Computed values

HSE06 run on VHf2NbC4(010) [C2/m], film 4.7 angstroms in thickness finished: calculated band gap = 0.00 eV
HSE06 run on LiNbO3-type ZnTiO3 [R3c] finished: calculated widest gap near the Fermi level = 4.570 eV, calculated gap between filled and empty levels = 4.570 eV; vs experiment: ZnTiO3 (R-3): band gap = 3.1 eV
r²SCAN+SOC run on Ba3Ga4Si2 [C2/m], Cu substituting for Si, 1 in 6 finished: density of states within about 0.4 eV of the Fermi level = 0.483 states/eV per atom
r2SCAN run on beta-cristobalite-type GeO2 [I-42d], (110) surface, 5.4 Å film finished: ionization energy = 8.34 eV
r²SCAN+SOC run on BaMgLa2O5 [Immm], substitutional K impurity at the Ba site (K(Ba)), 1 in every 5 substituted finished: substitution energy = 4.03 eV
r²SCANh run on CsRbNa4Ag6P4 [P2/m] (remark: doubtful: it includes the strain energy of another functional's geometry) finished: energy of mixing from RbNa2Ag3P2 and CsNa2Ag3P2 in the R-3m structure = 0.684 meV/atom
AM05 run on δ-Al3Ni2, substitutional Ge impurity at the Ni site (Ge(Ni)), 1 in every 12 substituted (remark: doubtful: it includes the strain energy of another functional's geometry) finished: substitution energy = 1.85 eV
r²SCAN+SOC run on CaPt4Al6 [P-6m2], substitutional In impurity at the Al site (In(Al)) (5-fold site), 1 in every 18 substituted finished: density of states within about 0.4 eV of the Fermi level = 0.343 states/eV per atom
r2SCAN run on Sn3CuAg2 [R-3c] finished: density = 8.122 g/cm³, mean distance to the nearest neighbour = 2.727 Å, lattice constant a = 7.470 Å, lattice constant c = 16.13 Å, mean distance from Cu to its 8 nearest neighbours = 2.767 Å, mean distance from Ag to its 8 nearest neighbours = 2.808 Å
HSE06 run on Sc2Ni2Si(010) [C2/c], film 5.0 angstroms in thickness (remark: doubtful: it includes the strain energy of another functional's geometry) finished: surface energy = 1.75 J/m²
PBEsol+DMFT run on MnBr2 [P63mc] finished: largest lasting moment of a d shell in the paramagnet = 4.870 μB, largest instantaneous moment of a d shell = 4.883 μB
HSE06 run on Hf2Zn3(001) [Cmcm], film 4.2 angstroms in thickness finished: work function = 3.89 eV
HSE12s run on Ti4Ir3(0001) [P63/m], film 11.0 angstroms in thickness (remark: doubtful: it includes the strain energy of another functional's geometry) finished: surface energy = 2.53 J/m²
HSE06 run on Sr2Zn3Ga5 [P-4m2], neutral vacant Zn site (Va(Zn)) (5-fold site), supercell size: 30 atoms finished: density of states within about 0.4 eV of the Fermi level = 0.321 states/eV per atom
HSE06 run on Y4AgAl3 [P4/mmm], (110) surface, 5.0 Å film finished: density of states within about 0.2 eV of the Fermi level = 0.712 states/eV per atom
PBEsol run on TiMoSi [P-62m] finished: formation energy = -0.63 eV per atom
r2SCAN run on KNa2GaH6 [Fm-3m] (remark: doubtful) finished: hole mass (harmonic mean over directions) = 5.871 m_e
r2SCAN run on ZrNb2CrC4 [R3m] finished: density of states within about 0.2 eV of the Fermi level = 0.272 states/eV per atom, spin polarisation near the Fermi level = 12.38 %, largest spin moment on one atom = 2.260 μB
PBEsol run on Nb5Si3 [Fmmm], substitutional Pd impurity at the Si site (Pd(Si)) (9-fold site), 1 in every 12 substituted (remark: doubtful) finished: substitution energy = 1.99 eV
r2SCAN run on BaSrSe2O8 [R-3], substitutional N impurity at the O site (N(O)) (4-fold site), doped with 12.5% nitrogen finished: net spin moment of the cell = 1 μB, largest spin moment on one atom = 0.625 μB
PBEsol run on TaNi5 [Cmmm] finished: density of states within about 0.4 eV of the Fermi level = 0.896 states/eV per atom
r²SCAN+SOC run on BaMgPdAl [R3m] finished: density of states within about 0.4 eV of the Fermi level = 0.675 states/eV per atom
PBEsol run on Ba4SSe3 [R-3m] finished: lowest optical phonon at the zone centre (negative if imaginary) = 49.94 cm⁻¹
PBEsol run on WFe2Al [P4/mmm] finished: lowest optical phonon at the zone centre (negative if imaginary) = 174.4 cm⁻¹